DFT results

Q: What does ωB97M-V/SMD//B3LYP-D4 give for the second intermediate in the aqueous oxidation of the Si-H bond of SiH(SiH3)(OH)-H (a cluster model of silicon) by peracetic acid (3 further explicit waters, etchant at 1 mol/L, multistep oxidation; at this point: adduct)?
A: The Wiberg bond index (WBI) for the Si-H bond to the departing group is 0.92, the partial charge on the central Si from IAO population analysis is 0.80 e and the intrinsic atomic orbital (IAO) charge of the departing hydrogen is -0.16 e.

Task: estimate the ωB97M-V/SMD//B3LYP-D4 result for the first intermediate in the aqueous cleavage of the Si-H bond of SiH(NH2)2-H (a cluster model of hydrogen-rich nitride or polysilazane) by water (3 further explicit waters, in pure water, associative path; at this point: adduct).
Answer: Wiberg bond index (WBI) for the Si-H bond to the departing group 0.85, partial charge on the central Si from IAO population analysis 1.27 e, intrinsic atomic orbital (IAO) charge of the departing hydrogen -0.23 e and Wiberg bond order (WBO) of the new silicon–oxygen bond 0.44

Task: estimate the ωB97M-V/SMD//B3LYP-D4 result for the second transition state in the aqueous oxidation of the Si-H bond of Si(SiH3)(SnH3)(OH)-H (a cluster model of SiGeSn) by peracetic acid (3 further explicit waters, etchant at 1 mol/L, multistep oxidation; at this point: 2 H transfers).
Answer: Wiberg bond index (WBI) for the Si-H bond to the departing group 0.87, partial charge on the central Si from IAO population analysis 0.67 e and intrinsic atomic orbital (IAO) charge of the departing hydrogen -0.17 e

Q: What does ωB97M-V/SMD//B3LYP-D4 give for the second transition state in the aqueous cleavage of the Si-H bond of Si(SiH3)3-H (a cluster model of silicon) by HF2⁻ (4 further explicit waters, etchant at 1 mol/L, associative path; at this point: Si-H breaks and H transfer)?
A: The Wiberg bond index (WBI) for the Si-H bond to the departing group is 0.26, the partial charge on the central Si from IAO population analysis is 0.40 e and the intrinsic atomic orbital (IAO) charge of the departing hydrogen is -0.26 e.

Task: estimate the ωB97M-V/SMD//B3LYP-D4 result for the intermediate in the aqueous cleavage of the Si-H bond of SiH(SiH3)F-H (a cluster model of silicon) by water (3 further explicit waters, in pure water, associative path; at this point: adduct).
Answer: Wiberg bond index (WBI) for the Si-H bond to the departing group 0.90, partial charge on the central Si from IAO population analysis 0.93 e, intrinsic atomic orbital (IAO) charge of the departing hydrogen -0.20 e and Wiberg bond order (WBO) of the new silicon–oxygen bond 0.44